Compound; Symmetry; System; Theory; Remark; Result
In3Ta3O6(BO3)2; P-62m; -; r²SCAN+rVV10; -; calculated Kane parameter E_p for the transition across the lowest direct bandgap 0.00 eV
Li3TmCuO4; Pmm2; -; r²SCAN; 4f moments left out; total magnetic moment per atom 0.00 μB/atom
CaSbS2I; C2/m; -; r²SCAN; -; "electron density-of-states effective mass 1.29 m_0; m*_e along the lightest axis 0.19 m_0; maximum directional electron effective mass 4.31 m_0; energy of the next band above the CBM at the same k-point, relative to the CBM 1.05 eV; valence-band DOS effective mass 1.84 m_0; smallest principal effective mass of holes 0.72 m_0"
BeAlB; F-43m; -; r²SCAN; -; "mass density 2.56 g/cc; E_hull (compound itself excluded from the hull) -31 meV/atom; cohesive energy (E_coh) 4.61 eV per atom"
Rb2Sn2O3; Pmmn; -; r²SCAN+rVV10; -; "mass density 4.80 g/cc; E_hull (compound itself excluded from the hull) -54 meV/atom; cohesive energy (E_coh) 4.07 eV per atom"
BaPtAl2; Cmcm; -; r²SCAN; -; volume 24.5 A^3/atom
3R-Nb2CS2; -; -; r²SCAN+rVV10; -; heat of formation -1.05 eV per atom
HgIBr; Pmmn; -; r²SCAN+D4; -; "mass density 6.07 g/cc; E_hull (compound itself excluded from the hull) 23 meV/atom"
Li6Al2Sn; P-3m1; -; r²SCAN; -; total magnetic moment per atom 0.00 μB/atom
delta-HfN; -; compare: structure; PBEsol against the same structure; -; relative energy ΔE_PBEsol referenced to the lower-energy structure reported for the trial 19 meV/atom
CaYbZnBiAs; Cmc21; -; HSE; -; heat of formation -0.89 eV per atom
PdIn2Sn2; P4bm; wavelength: 532, thickness: 10; PBE, from the optical spectrum; -; plasma frequency ω_p of the free electrons 5.81 eV
Ge23Si4; Fd-3m; -; r²SCAN+rVV10; -; total magnetic moment per atom 0.00 μB/atom
TlSn2Te3; P-3m1; -; r²SCAN+rVV10; -; volume 32.1 A^3/atom
CuSi2I3; P-3m1; -; HSE06+D3; -; total magnetic moment per atom 0.00 μB/atom
ThAs; Fm-3m; -; r²SCAN; -; 300 K resistivity of 8-nm-wide square nanowires calculated with the r²SCAN functional 27.2 μΩ cm
NiSi3P3; Imm2; -; r²SCAN; -; total magnetic moment per atom 0.00 μB/atom
Sr2PbO3; Immm; -; the Bethe-Salpeter equation (on r²SCAN's bands); -; "E_b^BSE (lowest singlet exciton) 0.395 eV; energy offset ΔE of the lowest optically bright exciton from the lowest singlet state 0.000 meV; total oscillator strength of the first bright excitonic transition 0.61 per nm³; oscillator strength f of the lowest-energy bright exciton, maximized over light polarization 1.8 per nm³; E(S_1) − E(T_1) 148.6 meV"
Ba2HgTeO6; I4/m; -; DD-r²SCANH with spin-orbit coupling; -; bandgap difference (lowest direct − fundamental, DD-r2SCANH) 0.01 eV
FeGa4As4Se; Cm; -; r²SCAN+rVV10; -; "effective hole mass m_h* along the direction of largest mass 16.2 m_0; splitting between the top two valence bands at the VBM 0.17 eV; minimum interband spacing to the next-higher band over near-edge electron states 0.22 eV; minimum splitting between the top two valence bands near the VBM 0.07 eV"
CoMnF4; R-3m; -; harmonic phonons (r²SCAN+U, with PBE+U's Born charges); -; "lowest optical phonon frequency at Γ from r2SCAN+U (negative if imaginary) 135 cm⁻¹; max. phonon frequency at q = 0 (r2SCAN+U, without NAC) 377 cm⁻¹; lowest phonon frequency at cell-doubling wave vectors (r2SCAN+U, negative if imaginary) -38 cm⁻¹; largest imaginary phonon frequency (r2SCAN+U, reported as negative, 0 if none) -38 cm⁻¹; upper limit of the r²SCAN+U phonon spectrum 452 cm⁻¹"
Nb5Ge3; I4/mcm; -; r²SCAN; -; volume 16.7 A^3/atom
TaNb4Te4; P-1; -; r²SCAN; -; heat of formation -0.41 eV per atom
Li2ZnI4; I-42m; -; G0W0 from r²SCAN (with r²SCAN's spin-orbit coupling added); -; "calculated minimum direct band gap (G0W0+SOC) 5.33 eV; calculated offset of the smallest direct gap above the band gap in G0W0 with SOC 0.00 eV"